Computed values

According to r²SCAN+U, monoclinic SrGe2VO6 in C2/c (element: V) has a main component Vzz of the vanadium EFG tensor of -0.35 10²¹ V/m², a ηQ(V) of 0.95, a CQ(⁵¹V) of 0.44 MHz and a highest ⁵¹V NQR frequency of 0.09 MHz.